With r2SCAN+SOC, we obtain for Ag<sub>2</sub>Cl<sub>6</sub>K<sub>2</sub>Mg [R-3m, No. 166] a r²SCAN bandgap including SOC of 3.16 eV.
With r2SCAN+SOC, we obtain for C<sub>30</sub>H<sub>22</sub>N<sub>2</sub>S<sub>6</sub> [P-1, No. 2] a r²SCAN bandgap including SOC of 0.25 eV.
Calculations on Mg<sub>2</sub>NbO<sub>6</sub>Sc [R3, No. 146] with r2SCAN+SOC yield a r²SCAN bandgap including SOC of 4.23 eV.
Calculations on ordered In<sub>0.75</sub>Ga<sub>1.25</sub>O<sub>3</sub> [Ia-3d, No. 230] with r2SCAN+SOC yield a r²SCAN bandgap including SOC of 2.40 eV.
Calculations on FLaMo<sub>2</sub>O<sub>7</sub> [P2/c, No. 13] with r2SCAN+SOC yield a r²SCAN bandgap including SOC of 3.55 eV.
Calculations on Sr6MgW4O18 [P1] with r2SCAN+SOC yield a r²SCAN bandgap including SOC of 1.06 eV.
With r2SCAN+SOC, we obtain for HLi<sub>3</sub>O<sub>4</sub>Te [P2<sub>1</sub>/m, No. 11] a r²SCAN bandgap including SOC of 4.12 eV.
Calculations on ScCaNaF6 [P42nm, tetragonal] with r2SCAN+SOC yield a r²SCAN bandgap including SOC of 7.58 eV.
Calculations on Cl<sub>6</sub>Cs<sub>4</sub>Sr [R-3c, No. 167] with r2SCAN+SOC yield a r²SCAN bandgap including SOC of 5.69 eV.
With r2SCAN+SOC, we obtain for As<sub>2</sub>CsLiSn [C2/m, No. 12] a r²SCAN bandgap including SOC of 0.38 eV.
Calculations on arsenic monosulfide (AsS) [P2<sub>1</sub>2<sub>1</sub>2<sub>1</sub>, No. 19] with r2SCAN+SOC yield a r²SCAN bandgap including SOC of 1.86 eV. Experimentally, AsS (α-realgar, P21/c) has a band gap of 2.4 eV.
Calculations on H<sub>4</sub>MgNiSr [P2<sub>1</sub>3, No. 198] with r2SCAN+SOC yield a r²SCAN bandgap including SOC of 2.10 eV.
With r2SCAN+SOC, we obtain for C<sub>8</sub>H<sub>5</sub>F [P2<sub>1</sub>/c, No. 14] a r²SCAN bandgap including SOC of 3.79 eV.
With r2SCAN+SOC, we obtain for cobalt arsenic sulfide (CoAsS) [P2<sub>1</sub>3, No. 198] a r²SCAN bandgap including SOC of 1.10 eV. When CoAsS (cobaltite, Pca21) is measured, the band gap is 0.6 eV (298 K).
With r2SCAN+SOC, we obtain for tetragonal lithium iodate a r²SCAN bandgap including SOC of 4.23 eV. When LiIO3 (P63) is measured, the band gap is 4.0 eV (298 K).
With r2SCAN+SOC, we obtain for elpasolite-type AlF<sub>6</sub>H<sub>8</sub>N<sub>2</sub>Na a r²SCAN bandgap including SOC of 7.62 eV.
Calculations on lithium trihydrogen selenite (Li(H<sub>2</sub>SeO<sub>3</sub>)(HSeO<sub>3</sub>)) [Pc, No. 7] with r2SCAN+SOC yield a r²SCAN bandgap including SOC of 4.79 eV. When it is measured, the optical gap is 4.9 eV (single crystal, 298 K, approximate value, optical absorption edge).
Calculations on Pd<sub>3</sub>S<sub>8</sub>V<sub>2</sub> [P-3m1, No. 164] with r2SCAN+SOC yield a r²SCAN bandgap including SOC of 1.01 eV.
Calculations on B<sub>2</sub>Cl<sub>8</sub>KNa [R-3, No. 148] with r2SCAN+SOC yield a r²SCAN bandgap including SOC of 6.76 eV.
With r2SCAN+SOC, we obtain for caesium telluride (Cs<sub>2</sub>Te) [Pnma, No. 62] a r²SCAN bandgap including SOC of 2.30 eV. When it is measured, the band gap is 3.3 eV.
Calculations on half-Heusler PtSnZr with r2SCAN+SOC yield a r²SCAN bandgap including SOC of 0.98 eV.
Calculations on O<sub>14</sub>P<sub>4</sub>Sn<sub>3</sub> [P2<sub>1</sub>/c, No. 14] with r2SCAN+SOC yield a r²SCAN bandgap including SOC of 4.05 eV.
With r2SCAN+SOC, we obtain for HfLiS<sub>4</sub>Sc [Imma, No. 74] a r²SCAN bandgap including SOC of 1.52 eV.
With r2SCAN+SOC, we obtain for FrNbO<sub>8</sub>P<sub>2</sub> [C2/m, No. 12] a r²SCAN bandgap including SOC of 3.13 eV.